DFT-LDA run on GaAl5Sb6 (R3), neutral Sb-on-Al antisite (site 2 of 3), 48-atom cell, from the pure elements (remark: doubtful: it includes the strain energy of another functional's geometry) finished: formation enthalpy = 1.49 eV
PET-OMat-S (machine-learned potential) run on Ag2AlY3 (#164), (10-10) surface plane, 13.1 Å film finished: surface energy γ = 0.98 J m-2
HSE06 hybrid DFT run on As2CoP2Rh (#7) finished: average distance from Rh to its 7 nearest neighbors = 2.421 Å, average distance from Co to its 7 nearest neighbors = 2.368 Å
HSE06 hybrid DFT run on ordered Zn0.2Cd0.8Se0.4S0.6 (#5) finished: calculated bandgap energy = 1.98 eV
PBEsol+DMFT run on ordered Zr0.5Ti0.5PtSi (#115) finished: largest screened d-shell local moment in the paramagnetic phase = 0.000 Bohr magnetons, maximum instantaneous local moment of a d shell = 1.565 Bohr magnetons
DFT (PBEsol) run on CGe4Si (#119), Si_Ge× (next to 2 Ge and 2 Si), 30-atom cell, from the pure elements finished: formation enthalpy = -0.08 eV
PBEsol+DMFT run on Cu4MnSe4 (I-42m), (001) surface, 11.1 Å film finished: largest screened d-shell local moment in the paramagnetic phase = 3.753 Bohr magnetons, maximum instantaneous local moment of a d shell = 3.897 Bohr magnetons
DFT-LDA run on Pb6SSe2Te3 (#156), In_Pb (site 1 of 6), 1 in 18 (remark: doubtful: the moment doesn't fit the electron count, so bands are partly filled on this k-mesh) finished: M_tot per cell = 0.557 Bohr magnetons, max. atomic spin moment ms = 0.115 Bohr magnetons